Computed values

cobalt blue (CoAl2O4) (+3.6% isotropic strain within the (001) plane) was studied in r²SCAN, where its net magnetization equals 0.00 μ_B/atom.
TiSiC2 (P3m1) was studied in PBE, where its elastic constant C13 equals 102.7 GPa, its elastic constant C33 equals 351.8 GPa, its elastic constant C44 equals 48.33 GPa, its Voigt-Reuss-Hill Poisson ratio ν_VRH equals 0.304, its isotropic aggregate V_P equals 9.116 km/s and its v_t (polycrystal) equals 4.839 km/s.
VPtS2Se2 (C2/m) (+3% axial strain in the [001] direction) was studied in PBE+D3(BJ), where its net magnetization equals 0.20 μ_B/atom.
Ni2CoPd (P4/mmm) was studied in PBEsol, where its net magnetization equals 0.83 μ_B/atom.
ordered AlP0.5Sb0.5 (R3m) (-3% uniaxial deformation along [0001], cell otherwise fixed) was studied in GLLB-SC (remark: doubtful), where its m_e* equals 0.35 m_e.
Within PBE+D3, Bi3InSeTe5 (Cm) is found to have a calculated direct band gap of 0.817 eV.
Within PBE+D4, bismuth(III) telluride (R-3m) (remark: without LO-TO splitting) is found to have a highest-frequency Γ mode without LO–TO splitting of 142 cm^-1. In experiments on it, the highest zone-centre phonon is 134 cm⁻¹ (single crystal, 298 K, A1g Raman mode, bulk, Raman spectroscopy).
SbNbC2 (P63mc) (pressurized to 1 GPa) was studied in PBE+D3(BJ), where its atomic volume equals 17.5 Å³/atom.